Crystal & Symmetry & System & Theory & Remark & Result \\
\hline
α-gallium(III) nitride & - & Ga self-interstitial (Ga$_{i}$), net spin 1 μB at charge +2 and 0 μB at charge +1 & HSE06 + one-dimensional multiphonon theory & one vibration describes it poorly; such values missed their lab check badly, and real capture can be far faster & direct multiphonon capture cross-section at 300 K (hole capture at charge +1) 8.3e-23 cm²; direct multiphonon capture cross-section at 150 K (hole capture at charge +1) 1.8e-24 cm²; direct multiphonon capture cross-section at 450 K (hole capture at charge +1) 1.1e-21 cm²; direct multiphonon capture coefficient at 300 K (hole capture at charge +1) 8.4e-16 cm³/s; activation energy of the capture cross-section near 300 K (hole capture at charge +1) 0.16 eV \\
IGZO (InGaZnO$_4$) & #10 & oxygen–gallium divacancy (V$_{O}$–V$_{Ga}$), with its cations ordered, on the O site with 2 Ga + 2 Zn neighbours at a mean 1.99 Å, net spin 2 μB at charge +1 and 1 μB at charge 0 & DD-r2SCAN + one-dimensional multiphonon theory with HSE06 coupling & one charge is never the lowest (negative U); from an extrapolated curve; near or past the s-wave limit, so it only shows fast capture; such values missed their lab check badly, and real capture can be far faster & direct multiphonon capture cross-section at 300 K (hole capture at charge 0) 3.5e-15 cm² \\
alpha-aluminum oxide & #167 & S-for-O substitution (S$_{O}$), net spin 1 μB at charge +3 and 0 μB at charge +2, in a metastable form at charge +2 & HSE06 + one-dimensional multiphonon theory & it has rearranged away from the named sites; one charge is never the lowest (negative U); one vibration describes it poorly; the repulsion is overstated; such values missed their lab check badly, and real capture can be far faster & direct multiphonon capture cross-section at 300 K (hole capture at charge +2) 3.3e-19 cm²; direct multiphonon capture cross-section at 150 K (hole capture at charge +2) 9.2e-21 cm²; direct multiphonon capture cross-section at 450 K (hole capture at charge +2) 1.7e-18 cm²; direct multiphonon capture coefficient at 300 K (hole capture at charge +2) 2.7e-12 cm³/s; activation energy of the capture cross-section near 300 K (hole capture at charge +2) 0.12 eV \\
4H-silicon carbide & #186 & Cd-for-Si substitution (Cd$_{Si}$), on the hexagonal site of Si, net spin 1 μB at charge -1 and 0 μB at charge -2 & DD-r2SCAN + one-dimensional multiphonon theory with HSE06 coupling & from an extrapolated curve; other routes probably dominate; such values missed their lab check badly, and real capture can be far faster & direct multiphonon capture cross-section at 300 K (hole capture at charge -2) 1.3e-19 cm² \\
monoclinic zirconium dioxide & #14 & Te-for-O substitution (Te$_{O}$), on the O site with 3 Zr neighbours at a mean 2.09 Å, net spin 0 μB at charge +2 and 1 μB at charge +1, in a metastable form at charge +1 & HISS + one-dimensional multiphonon theory with HSE06 coupling & it has rearranged away from the named sites; one charge is never the lowest (negative U); from an extrapolated curve; near or past the s-wave limit, so it only shows fast capture; depends on where the coupling is taken; such values missed their lab check badly, and real capture can be far faster & direct multiphonon capture cross-section at 300 K (electron capture at charge +2) 9.5e-14 cm² \\
alpha-quartz SiO2 & P3221 & Sc on Si's site, net spin 2 μB at charge +1 and 1 μB at charge 0, in a metastable form at charge +1 & HISS + one-dimensional multiphonon theory with HSE06 coupling & the same atoms are lower as another defect; the carrier changes its orbital on the way; from an extrapolated curve; such values missed their lab check badly, and real capture can be far faster & direct multiphonon capture cross-section at 300 K (hole capture at charge 0) 5e-15 cm² \\
monoclinic hafnia & - & Re-for-Hf substitution (Re$_{Hf}$), net spin 2 μB at charge +1 and 3 μB at charge 0 & DD-r2SCAN + one-dimensional multiphonon theory with HSE06 coupling & a lower electronic state was found; other routes probably dominate; depends on where the coupling is taken; such values missed their lab check badly, and real capture can be far faster & direct multiphonon capture cross-section at 300 K (electron capture at charge +1) 2.9e-19 cm² \\
diamond-cubic germanium & - & Pt substitutional (Pt$_{Ge}$), net spin 1 μB at charge +1 and 0 μB at charge 0 & HISS + one-dimensional multiphonon theory with HSE06 coupling & the spin is unsure; from an extrapolated curve; such values missed their lab check badly, and real capture can be far faster & direct multiphonon capture cross-section at 300 K (hole capture at charge 0) 6.7e-14 cm² \\
monoclinic gallium(III) oxide & - & O vacancy (V$_{O}$), on the O site with 3 Ga neighbours at a mean 1.91 Å, net spin 1 μB at charge +1 and 0 μB at charge 0, in a metastable form at charge 0 & r2SCAN + one-dimensional multiphonon theory with HSE06 coupling & one charge is never the lowest (negative U); the host also self-traps holes; such values missed their lab check badly, and real capture can be far faster & direct multiphonon capture cross-section at 300 K (hole capture at charge 0) 5.3e-16 cm² \\
bixbyite indium(III) oxide & #206 & Cu-for-In substitution (Cu$_{In}$), on the In site with 6 O neighbours at a mean 2.19 Å, net spin 2 μB at charge 0 and 1 μB at charge -1, in a metastable form at charge 0 & HISS + one-dimensional multiphonon theory with HSE06 coupling & other routes probably dominate; such values missed their lab check badly, and real capture can be far faster & direct multiphonon capture cross-section at 300 K (electron capture at charge 0) 4.3e-19 cm² \\
zincite (zinc(II) oxide) & - & Pd-for-Zn substitution (Pd$_{Zn}$), net spin 2 μB at charge +2 and 3 μB at charge +1 & DD-r2SCAN + one-dimensional multiphonon theory with HSE06 coupling & a lower electronic state was found; one vibration describes it poorly; other routes probably dominate; such values missed their lab check badly, and real capture can be far faster & direct multiphonon capture cross-section at 300 K (electron capture at charge +2) 9e-21 cm² \\
beta-Si3N4 & P63/m & S on N's site, on the N site with 3 Si neighbours at a mean 1.73 Å, net spin 1 μB at charge 0 and 0 μB at charge -1 & HISS + one-dimensional multiphonon theory with HSE06 coupling & one charge is never the lowest (negative U); such values missed their lab check badly, and real capture can be far faster & direct multiphonon capture cross-section at 300 K (electron capture at charge 0) 1.8e-16 cm² \\
wurtzite aluminum nitride & - & N-on-Al antisite (N$_{Al}$), net spin 0 μB at charge 0 and 1 μB at charge -1, in a metastable form at charge -1 & DD-r2SCAN + one-dimensional multiphonon theory with HSE06 coupling & a lower electronic state was found; such values missed their lab check badly, and real capture can be far faster & direct multiphonon capture cross-section at 300 K (electron capture at charge 0) 7.1e-16 cm² \\
MgO & Fm-3m & S on O's site, net spin 0 μB at charge +2 and 1 μB at charge +1 & HISS + one-dimensional multiphonon theory with HSE06 coupling & a lower electronic state was found; one vibration describes it poorly; such values missed their lab check badly, and real capture can be far faster & direct multiphonon capture cross-section at 300 K (hole capture at charge +1) 1.8e-23 cm² \\
diamond cubic silicon & - & Se–vacancy pair (V$_{Si}$–Se$_{Si}$), net spin 2 μB at charge 0 and 1 μB at charge -1 & DD-r2SCAN + one-dimensional multiphonon theory with HSE06 coupling & the spin is unsure; such values missed their lab check badly, and real capture can be far faster & direct multiphonon capture cross-section at 300 K (electron capture at charge 0) 1.8e-15 cm² \\